compound  symmetry  system  theory  remark  result
orthorhombic AgNb3O8 (101) surface  Ibam  outermost layer a half layer of O, subsurface 2 O  r²SCAN  -  directionally averaged tensile surface stress 2.2 N/m
rhombohedral Mg4TeSe3  R3m  -  r2SCAN+rVV10  -  formation energy per atom -1.32 eV per atom
AlN  -  nitrogen-site vacancy  HSE  another spin is within 0.1 eV  M_tot (q = -1) 0 μ_B
orthorhombic Ti3ZnO (010) surface  Cmcm  outermost layer a half layer of O, subsurface Ti  r²SCAN  -  surface formation energy 2.12 J/m^2
rhombohedral CdIn4P4Se  R3m  phosphorus-site vacancy, 3a site (0, 0, 0.05), most favorable growth conditions for the defect  r2SCAN+rVV10 with HSE06 band edges  further charges may be stable  E_f(q = +3, E_F = E_VBM) 0.66 eV; E_f(q = +2, E_F = E_VBM) 1.08 eV; E_f(q = +1, E_F = E_VBM) 0.96 eV; E_f(q = 0, E_F = E_VBM) 1.99 eV; E_f(q = -1, E_F = E_VBM) 2.98 eV
orthorhombic Ba2SiO4 (100) surface  -  outermost layer Ba, subsurface 3 O, Si and BaO, from the bulk band edges  HSE  -  CBM depth below vacuum -0.38 eV
monoclinic PdPt3Te8  C2/m  -  r2SCAN+rVV10  -  exfoliation energy 29.9 meV/Å²; E_exf 142 meV/atom; monolayer IP 4.86 eV
Co2Fe0.5Zr0.5Al  Fm-3m  random substitutional alloy  r²SCAN  -  average sphere-integrated spin moment magnitude per Co atom 1.06 μ_B; average sphere-integrated spin moment magnitude per Fe atom 2.97 μ_B; average sphere-integrated spin moment magnitude per Zr atom 0.21 μ_B; average sphere-integrated spin moment magnitude per Al atom 0.06 μ_B
orthorhombic Si2ON2  Cmc21  silicon-site vacancy  r2SCAN with HSE06 band edges  further charges may be stable  (+/0) defect level above the top of the valence band 1.20 eV; (+/0) defect level below the bottom of the conduction band 5.40 eV; (0/2-) defect level above the top of the valence band 2.62 eV; (0/2-) defect level below the bottom of the conduction band 3.99 eV; (2-/3-) defect level above the top of the valence band 4.14 eV; (2-/3-) defect level below the bottom of the conduction band 2.46 eV
HfZrO4  Pc  Ta on Hf's site next to a vacancy of O, an ordered alloy  PBE0  some electrons of Ta_Hf–v_O(-5) may be the host's own; Ta_Hf–v_O(-5) may not be converged  metastable (4-/5-) defect level above the top of the valence band 5.89 eV
tetragonal GeS2  P42/nmc  sulfur on the germanium site  DD-RSH-CAM  -  (-/2-) defect level above the top of the valence band 1.90 eV; (-/2-) defect level below the bottom of the conduction band 0.91 eV
C14H14CuN4O8  P-1  (100) surface, ending in H (out of OH) over half a plane of H, half a plane of C, C, half a plane of H, half a plane of H, N, N, half a plane of C, C, C, half a plane of H, H, O (out of OH) and CO, from the bulk band edges  r2SCAN+rVV10  -  VBM depth below vacuum 3.66 eV
argyrodite-type Ag7TaS6  Pc  iron substituting for tantalum, Δμ at the growth limit of lowest defect ΔH_f  r2SCAN with HSE06 band edges  -  E_f(q = +1, E_F = E_VBM) 0.71 eV; E_f(q = 0, E_F = E_VBM) 1.08 eV; E_f(q = -1, E_F = E_VBM) 1.72 eV; E_f(q = -2, E_F = E_VBM) 2.76 eV; E_f(q = -3, E_F = E_VBM) 5.32 eV
Na3Ca3InP4  P63mc  (10-10) surface, ending in Ca over 2 Na, from the bulk band edges  HSE  -  CBM depth below vacuum 1.10 eV
Zn2SnO4  Cmmm  O vacancy, site 4j at 0 0.28 0.5  r2SCAN with HSE06 band edges  further charges may be stable  zero-phonon energy for hole capture at a centre of charge 0 1.75 eV; structural relaxation energy after a defect of charge 0 captures a hole 0.83 eV; average phonon energy ⟨ħω⟩ for hole trapping at a defect of charge 0 33 meV; lower bound on the Huang–Rhys factor S for hole capture in charge state 0 24.8; classical barrier for nonradiative hole capture in charge state 0 0.26 eV; free-to-bound emission peak (radiative hole capture, initial q = 0) 0.92 eV
SrxNi1−xO (x = 0.938)  Fm-3m  random substitutional alloy  HSE  -  calculated electronic band gap 4.13 eV
As2O5  P41212  (100) surface, ending in O over O and As  r²SCAN  -  outward shift δz of outer O atoms with respect to mid-slab 0.00 Å
orthorhombic Cd2BeO3  Cmc21  oxygen self-interstitial, Δμ at the growth limit of lowest defect ΔH_f  r2SCAN with HSE06 band edges  -  E_f(q = +2, E_F = E_VBM) 2.39 eV; E_f(q = +1, E_F = E_VBM) 1.85 eV; E_f(q = 0, E_F = E_VBM) 2.63 eV; E_f(q = -1, E_F = E_VBM) 5.35 eV; E_f(q = -2, E_F = E_VBM) 7.66 eV
monoclinic Cu2O (120) surface  P21/m  outermost layer a half layer of Cu, subsurface O  r²SCAN  -  γ_avg 0.62 J/m^2; mean direction-averaged surface stress (tensile positive) 0.1 N/m
tetragonal CaCuSF  P4/nmm  neodymium substituting for calcium  DD-RSH-CAM  further charges may be stable; 4f levels left out  (+/0) defect level above the top of the valence band 3.12 eV; (+/0) defect level below the bottom of the conduction band 0.70 eV; (0/-) defect level above the top of the valence band 3.79 eV; (0/-) defect level below the bottom of the conduction band 0.03 eV
YSc3(BO3)4  P-1  (010) surface, ending in O over O and Sc2B2O2, from the bulk band edges  r²SCAN  -  VBM depth below vacuum 7.45 eV
kesterite Cu2ZnSnSe4  -  copper on the zinc site, Δμ at the growth limit of lowest defect ΔH_f  r2SCAN with HSE06 band edges  -  E_f(q = 0, E_F = E_VBM) 0.58 eV; E_f(q = -1, E_F = E_VBM) 0.61 eV
wurtzite-stannite Cu2MgSiSe4  -  selenium-site vacancy, 2a site (0, 0.35, 0.89), most favorable growth conditions for the defect  r2SCAN with HSE06 band edges  further charges may be stable  E_f(q = 0, E_F = E_VBM) 2.29 eV
trigonal Bi2Sn2S5  P-3m1  -  r2SCAN+rVV10  -  formation energy per atom -0.43 eV per atom
Cd3BeTe4  P-43m  interstitial Cd  DD-RSH-CAM  further charges may be stable  (2+/0) defect level above the top of the valence band 1.31 eV; (2+/0) defect level below the bottom of the conduction band 1.14 eV
Y3Ga0.25Al0.75C  Pm-3m  random substitutional alloy  r²SCAN  -  volume per atom 23.2 Å3/atom
cubic TaRuAs  F-43m  selenium substituting for arsenic  DD-RSH-CAM  -  (+/0) defect level above the top of the valence band 1.12 eV; (+/0) defect level below the bottom of the conduction band 0.00 eV
tetragonal CaGa2Se4  I422  gallium-site vacancy  r2SCAN+rVV10 with HSE06 band edges  -  emission linewidth at 300 K for electron capture by the -2 charge state 0.39 eV
triclinic C30H26Cu3N4O10 (11-1) surface  P-1  outermost layer H (out of C2H2), subsurface COH3 (out of C2O3H4), H, CO2H (out of C2O3H4), 2 C, O, CuH, H, C2H (out of C2H2) and C3NH  r2SCAN+rVV10  -  outward shift δz of outer H atoms with respect to mid-slab 0.02 Å
Co2VGa  Fm-3m  (110) surface, ending in Co2VGa over Co2VGa  r²SCAN  -  work function φ 4.75 eV
parawollastonite (CaSiO3)  P21/c  calcium-site vacancy, Wyckoff 4e, fractional coordinates (0.03, 0.12, 0.25), defect formation energy minimized over allowed chemical potentials  r2SCAN with HSE06 band edges  -  formation energy for E_F in the middle of the band gap 1.47 eV
triclinic NdMoO4Br  P-1  nitrogen substituting for oxygen, crystallographic site 2i, (x, y, z) = (0.19, 0.43, 0.7)  DD-RSH-CAM  further charges may be stable; 4f levels left out  (+/0) defect level above the top of the valence band 0.68 eV; (+/0) defect level below the bottom of the conduction band 3.63 eV; (0/-) defect level above the top of the valence band 1.13 eV; (0/-) defect level below the bottom of the conduction band 3.17 eV